Q: What does PBEsol give for In2SnPb (I-4m2, tetragonal) (+2% strain applied along the [010] axis)?
A: The N(E) within ~0.2 eV of E_F is 0.524 states/eV per atom.

Task: estimate the r2SCAN result for Mg2Pd3In (R-3m, rhombohedral).
Answer: N(E) within ~0.2 eV of E_F 0.332 states/eV per atom

Q: What does LDA give for SbRh3 (Pm-3m, cubic) (cell parameters taken from VRh3)?
A: The N(E) within ~0.2 eV of E_F is 0.543 states/eV per atom and the average Fermi velocity is 3.648 10⁵ m/s.

Q: What does r²SCAN-L give for RbMoSeO6 (P312, trigonal) (remark: doubtful: a missing or small moment may come from starting with too little spin, or none)?
A: The N(E) within ~0.2 eV of E_F is 0.200 states/eV per atom.

Q: What does HSEsol+SOC give for Mo3W (Pm-3n) (on the lattice of Ta3W) (remark: doubtful)?
A: The N(E) within ~0.2 eV of E_F is 0.378 states/eV per atom.

Q: What does r²SCAN+SOC give for BaRh2Sn (R-3m, rhombohedral) (+1.5% strain along [0001], no Poisson relaxation)?
A: The N(E) within ~0.2 eV of E_F is 0.698 states/eV per atom, the average Fermi velocity is 4.317 10⁵ m/s, the strain energy is 1.539 meV atom⁻¹ and the uniaxial stress (+ tensile, − compressive) is 1.304 GPa.

Q: What does LDA give for La3Mg2Ga (P-3m1, trigonal) (cell parameters taken from La3In2Ga)?
A: The N(E) within ~0.2 eV of E_F is 0.925 states/eV per atom.

Task: estimate the LDA result for Hg2Ga2Se3Te (R3m, rhombohedral).
Answer: N(E) within ~0.2 eV of E_F 0.073 states/eV per atom

Q: What does AM05 give for CrB-type VB (+2.4% biaxial strain parallel to (100))?
A: The N(E) within ~0.2 eV of E_F is 0.330 states/eV per atom, the average Fermi velocity is 3.945 10⁵ m/s, the strain energy is 19.75 meV atom⁻¹ and the mean in-plane stress (negative in compression) is 14.42 GPa.

Q: What does MS-PBEl give for NbRu2Pt (P4/mmm, tetragonal) (+3.38% [100]/[001] shear strain)?
A: The N(E) within ~0.2 eV of E_F is 0.681 states/eV per atom, the average Fermi velocity is 4.833 10⁵ m/s, the strain energy is 12.15 meV atom⁻¹ and the shear stress is 7.900 GPa.

Task: estimate the PBEsol result for ZrAuCu4 (F-43m, cubic).
Answer: N(E) within ~0.2 eV of E_F 0.560 states/eV per atom

Q: What does PBEsol give for Ti3AsN (P6_3/mmc, hexagonal)?
A: The N(E) within ~0.2 eV of E_F is 1.083 states/eV per atom.

Task: estimate the AM05 result for C16 Zr2Ni (I4/mcm) (+1.5% uniaxial strain along [110]).
Answer: N(E) within ~0.2 eV of E_F 1.058 states/eV per atom

Q: What does optB88-vdW give for IrGa2 (P-62m, hexagonal)?
A: The N(E) within ~0.2 eV of E_F is 0.341 states/eV per atom.

Task: estimate the LDA result for BaSrZn2Sn2 (P-3m1).
Answer: N(E) within ~0.2 eV of E_F 0.264 states/eV per atom

Task: estimate the HSE06 result for Sc2BiSe (R-3m).
Answer: N(E) within ~0.2 eV of E_F 0.419 states/eV per atom, average Fermi velocity 5.386 10⁵ m/s, Hill shear modulus 45.51 GPa, modulus of elasticity (Hill average) 113.6 GPa, elastic tensor component C11 128.6 GPa and elastic tensor component C12 36.70 GPa

Task: estimate the r2SCAN result for Y2In2S (R-3m, rhombohedral) (+2% biaxial strain parallel to (0001)).
Answer: N(E) within ~0.2 eV of E_F 0.598 states/eV per atom, strain energy 5.458 meV atom⁻¹ and mean in-plane stress (negative in compression) 1.586 GPa

Q: What does WC give for GeSiC (Imm2, orthorhombic) (-3% strain applied along the [100] axis)?
A: The N(E) within ~0.2 eV of E_F is 0.199 states/eV per atom.

Task: estimate the PBEsol result for Zr3CuAl3Ge2 (P-62m, hexagonal) (remark: doubtful: the average over energy may be far from the value at the Fermi level itself, and can even change the other way).
Answer: N(E) within ~0.2 eV of E_F 0.335 states/eV per atom

Task: estimate the HSE06 result for RuNi2Ag (R-3m, rhombohedral).
Answer: N(E) within ~0.2 eV of E_F 0.573 states/eV per atom and average Fermi velocity 5.840 10⁵ m/s

Task: estimate the PBEsol result for La4Sc (R-3m, rhombohedral) (under an applied pressure of 2 GPa).
Answer: N(E) within ~0.2 eV of E_F 1.646 states/eV per atom

Task: estimate the HSEsol+SOC result for La2IrRh (Fm-3m, cubic).
Answer: N(E) within ~0.2 eV of E_F 0.384 states/eV per atom

Q: What does LDA give for Ag2AuIn (P4/mmm, tetragonal)?
A: The N(E) within ~0.2 eV of E_F is 0.281 states/eV per atom and the average Fermi velocity is 12.24 10⁵ m/s.

Task: estimate the HSE06 result for ZnPd3 (I4/mmm, tetragonal).
Answer: N(E) within ~0.2 eV of E_F 0.360 states/eV per atom and average Fermi velocity 3.685 10⁵ m/s